Calculated properties

Q: What does GGA-PBEsol give for orthorhombic Rb$_{2}$V$_{2}$Br$_{5}$Cl (Amm2) (remark: not the ground state)?
A: The magnetic moment is 0.60 μB per atom.